First-principles data

| Formula | System | Functional | Electric dipole moment [D] | Energy of the highest-lying occupied molecular orbital [eV] | Calculated HOMO-LUMO energy gap [eV] | Vibrational zero-point energy [kJ mol⁻¹] | Standard absolute molar entropy, 298 K [J/(mol K)] | Calculated harmonic wavenumber of the strongest IR absorption band [cm^-1] |
|---|---|---|---|---|---|---|---|---|
| gaseous TaF4(hmds) | hmds: bis(trimethylsilyl)amido | PBE0-D3(BJ) | 4.62 | -8.10 | 6.71 | 627.6 | 640 | 870 |